{"compound": "Sn3Ge3As8", "space_group": "R-3m", "method": "r²SCAN", "density of states within about 0.4 eV of the Fermi energy [states/eV per atom]": 0.510}
{"compound": "FeMoTi2", "space_group": "P2/m, monoclinic", "system": "+2% strain along [001], no Poisson relaxation", "method": "GGA-PBE", "total magnetic moment per atom [μB per atom]": 0.12}
{"compound": "Ge2Zr3O10", "space_group": "R-3m, rhombohedral", "system": "at p = 2 GPa", "method": "GGA-PBEsol", "lattice parameter a [angstrom]": 3.495, "c [angstrom]": 42.95, "density [g/cm^3]": 6.348, "average nearest-neighbour interatomic distance [angstrom]": 2.091, "mean Ge-site bond distance (CN = 8) [angstrom]": 2.089}
{"compound": "HfWCN", "space_group": "P3m1", "method": "GGA-PBEsol", "mean atomic volume [Å³/atom]": 11.0}
{"compound": "AlSc4N5", "space_group": "I4/mmm, tetragonal", "system": "at p = 5 GPa", "method": "GGA-PBE", "lattice parameter a [angstrom]": 3.128, "c [angstrom]": 21.92, "density [g/cm^3]": 4.286, "average nearest-neighbour interatomic distance [angstrom]": 2.135, "d_min(N–first shell) [angstrom]": 2.064, "first-shell N bond distance (max.) [angstrom]": 2.288}
{"compound": "CdI2-type hafnium diselenide", "method": "r2SCAN+rVV10", "min. optical phonon freq. at Γ (imag. as negative) [cm⁻¹]": 104.2}
{"compound": "zinc-blende SiGe", "space_group": "F-43m", "method": "LDA", "calculated band-gap energy [eV]": 0.48, "observed": "Si0.5Ge0.5 (alloy, amorphous): optical gap = 1.43 eV (film, hydrogenated a-Si,Ge:H, about 50 at.% Ge, magnetron sputtered, Tauc plot)"}
{"compound": "YGa2N3", "space_group": "P3m1", "method": "GGA-PBE", "min. optical phonon freq. at Γ (imag. as negative) [cm⁻¹]": 66.60, "average high-frequency dielectric constant": 7.231, "zero-frequency electronic refractive index (directional average)": 2.689}
{"compound": "SiGe3", "space_group": "P-6m2, hexagonal", "system": "uniaxially strained by +2% along [1-100]", "method": "LDA", "min. optical phonon freq. at Γ (imag. as negative) [cm⁻¹]": 52.35}
{"compound": "Ti3Co2NiSi3", "space_group": "Amm2", "method": "optB88-vdW", "calculated band-gap energy [eV]": 0.00}
{"compound": "MoC", "space_group": "P63/mmc", "system": "on the lattice of MoN", "method": "GGA-PBEsol", "average nearest-neighbour interatomic distance [angstrom]": 2.160, "mean C-site bond distance (CN = 6) [angstrom]": 2.160}
{"compound": "CuInO", "space_group": "Cmme, orthorhombic", "method": "PBE+D3", "remark": "doubtful: it includes the strain energy of another functional's geometry", "formation energy per atom [eV/atom]": -0.42}